{"compound": "GaRu2V(110)", "space_group": "Fm-3m, cubic", "system": "6.3 Å film", "method": "optB88-vdW", "work function [eV]": 4.89}
{"compound": "stannite-type Cu2GeTe4Zn", "system": "substitutional Co on the Cu site, 1 in 8", "method": "r2SCAN", "a [angstrom]": 6.049, "length of lattice vector c [angstrom]": 11.97, "mean dopant–neighbour distance over the 4 closest atoms [angstrom]": 2.562, "per-atom volume change ΔV/V0 [%]": 0.608}
{"compound": "Sc4NiCu2Ga", "space_group": "R-3m", "system": "(11-20) surface, 6.8 Å film", "method": "PBEsol", "density of states within about 0.2 eV of the Fermi energy [states/eV per atom]": 0.878}
{"compound": "ordered CdS0.5Te0.5(010)", "space_group": "Pmc21, orthorhombic", "system": "7.5 Å film", "method": "PBEsol", "specific surface energy [J/m2]": 0.26}
{"compound": "C4CrHf2Ti", "space_group": "C2/m, monoclinic", "method": "r2SCAN", "magnetic moment per atom [μB per atom]": 0.23}
{"compound": "AlBiS2", "space_group": "P2/c", "system": "(001) surface, 11.8 Å film", "method": "PBEsol", "specific surface energy [J/m2]": 0.40}
{"compound": "CuGa2Mg6", "space_group": "P-62m, hexagonal", "system": "neutral vacancy on the Mg sublattice (13-fold site), 27-atom cell, from the pure elements", "method": "PBEsol", "formation energy E_f [eV]": 0.92}
{"compound": "scheelite-type BaWO4", "space_group": "I41/a", "system": "Gd substituting for Ba, 12.5% Gd", "method": "HSE06", "remark": "doubtful", "net spin magnetic moment per cell [μ_B]": 8}
{"compound": "GeNi5", "system": "(100)-oriented film, about 11 Å thick, with Pd for the outermost Ni", "method": "HISS", "magnetic moment per atom [μB per atom]": 0.41}
{"compound": "Ca3Pd2In3Ge", "space_group": "P-62m", "system": "(10-10) surface, 13.1 Å film", "method": "r²SCAN+D3(BJ)-ATM", "density of states within about 0.2 eV of the Fermi energy [states/eV per atom]": 0.344}
{"compound": "GeIrTi", "space_group": "P-6m2, hexagonal", "system": "neutral vacancy on the Ti sublattice, 36-atom cell", "method": "r2SCAN", "remark": "doubtful: the average over energy may be far from the value at the Fermi level itself, and can even change the other way", "density of states within about 0.4 eV of the Fermi energy [states/eV per atom]": 0.626}
{"compound": "Mo2V7(001)", "space_group": "C2/m, monoclinic", "system": "8.5 Å film", "method": "r2SCAN", "mean distance to the closest neighbouring atom [angstrom]": 2.515, "separation of the film's two opposite outermost atomic planes [angstrom]": 7.248, "minimum distance between any two atoms [angstrom]": 2.467}